Calculated properties

Q: What does binary-encounter-Bethe (BEB) theory on G0W0 levels//ωB97X-D3(BJ) give for gaseous GeFI2 (name: fluorodiiodogermyl radical) (remark: not checked against measurements)?
A: The total electron-impact ionization cross section at 10 eV is 0.0942 Å², the total electron-impact ionization cross section at 12 eV is 1.41 Å², the total electron-impact ionization cross section at 15 eV is 4.00 Å², the total electron-impact ionization cross section at 20 eV is 7.65 Å², the total electron-impact ionization cross section at 30 eV is 12.0 Å² and the total electron-impact ionization cross section at 50 eV is 14.7 Å².

Q: What does a mean-field microkinetic model on optB88-vdW//rev-vdW-DF2 (worse than guessing on published processes) give for thermal ALD of TaSi2 on Si-terminated TaSi2(10-12) from Ta((CH3)3CN)(N(CH3)2)3, then SiH3N(CH3)2 (doses: 10 Pa for 2 s then 100 Pa for 10 s, with 5 s purges) (remark: this model missed its lab check; growth from the precursor alone may be false; the model has no sink for the precursor's carbon, so any that stays limits growth; saturation is unsure, as dense layers rebuild the surface; no growth of TaSi2, with solid SiC favoured; that may be false, as this functional puts deposition too far uphill; the precursor alone deposits more if its residues can form a compound; not yet steady)?
A: The net Si growth per cycle at 300 °C is 0.054 atoms/nm² and the net Ta growth per cycle at 300 °C is 0.027 atoms/nm².

Q: What does DD-PBE0 on HSE06 geometries give for C on O's site next to W on Hf's site in monoclinic HfO2 (P21/c) (charge -2, spin 1, on the O site with 4 Hf at a mean 2.20 Å, about C1 symmetry, nucleus: O with 3 Hf at 2.10 to 2.23 Å and 1 W at 2.17 Å, 2.17 Å from the atom with the most spin)?
A: The Fermi contact hyperfine coupling a_iso of ¹⁷O is -1.47 MHz, the electron–nuclear dipolar coupling constant T for ¹⁷O (A∥ = A_iso + 2T) is -2.31 MHz, the ¹⁷O NQCC is -1.71 MHz and the integrated spin magnetization in the atom's Voronoi volume is 0.053 electrons.

Q: What does r2SCAN ΔSCF on r2SCAN+rVV10 geometries give for a C atom (bonded to H, N and 2 C; one of 2 alike) of intact adsorbed (di-sec-butylamino)silane on uncovered (111) face of copper (adsorbed at an areal density of 1.14/nm²) (remark: its lab check passed, but had no case like this; the hole is probably overscreened in this small cell)?
A: The BE(C 1s) relative to the Fermi edge with single-line experimental calibration is 285.68 eV.

Task: estimate the r2SCAN molecular dynamics result for a recoiling Te atom in Sb2Te3 (tetradymite structure, bonded to 3 Sb, 140-atom cell at 0 K, at r2SCAN+rVV10's lattice, kicked along [0.93 -1 0.07 0.06], 19° from pointing at a bonded neighbour, on a line that passes 1.0 Å from the Sb atom 2.8 Å ahead, one trajectory after a recoil of 18.8 eV).
Answer: t(E_pot,max) 256.4 fs, recoil atom displacement at peak potential energy 3.75 Å, minimum Sb–Sb distance reached in the cell 2.93 Å, minimum Sb–Te distance reached in the cell 2.01 Å and minimum Te–Te distance reached in the cell 2.53 Å

Task: estimate the rev-vdW-DF2 result for Al(CH3)2Cl* → Al(CH3)Cl* + CH3* on the (110) face of IrAl, Al/Ir-terminated, with 7.8 CH3 nm⁻² preadsorbed (supercell area of 1.02 nm²) (remark: the barrier may be too high, as the path starts above the reactants' lowest state; a structure isn't fully relaxed).
Answer: TS Al···C distance (bond cleavage) 2.98 Å, absolute value of the transition-state imaginary frequency, frozen slab 130 cm^-1, total net Bader charge of the adsorbed species in the TS geometry 0.53 e and zero-point energy correction to the forward activation energy -0.02 eV

Q: What does PBEsol on r2SCAN geometries give for interstitially incorporated Sc in amorphous La2O3 (defect charge +3, ensemble average over cells) (remark: not checked against measurements; a learned potential made the glass; a saddle is unconfirmed; a lower path may be missing; the glass settles at the lowest site, which raises the barrier)?
A: The diffusion barrier for 10 Å of travel starting at the global-minimum site is 7.55 eV.

Q: What does r2SCAN molecular dynamics give for the recoil ejection of SiHCl2 from the surface of H-passivated Si(110) (initially one H per top-layer Si) with HCl added at a coverage of 4.8 nm⁻² (COM kick to SiHCl2 along the outward normal, E_recoil = 4.862 eV, 1 Si-Si bond to slab, group's Si at depth 1.91 Å from topmost atom, A_cell = 1.25 nm², T = 0 K, one run) (remark: may be off, as the trajectory didn't conserve energy well)?
A: The mag. moment on the SiHCl2 (atomic spheres, 18.39 fs) is 0.00 μ_B, the mag. moment on the SiHCl2 (atomic spheres, 35.99 fs) is 0.00 μ_B, the mag. moment on the SiHCl2 (atomic spheres, 55.79 fs) is 0.00 μ_B, the mag. moment on the SiHCl2 (atomic spheres, 82.19 fs) is 0.00 μ_B, the mag. moment on the SiHCl2 (atomic spheres, 117.39 fs) is 0.00 μ_B and the mag. moment on the SiHCl2 (atomic spheres, 299.99 fs) is 0.47 μ_B.